Formula, Space group, Theory, Plasma frequency ωp [eV], Root-mean-square Fermi velocity [×10⁵ m/s], Product of resistivity and mean free path [×10⁻¹⁶ Ω m²], "ωp,min [eV]", Largest principal value of ωp [eV], ρλ along the most favorable axis [×10⁻¹⁶ Ω m²]
copper silver selenide, No. 12, DFT (r2SCAN), 0.96, 3.86, 226, 0.55, 1.27, 138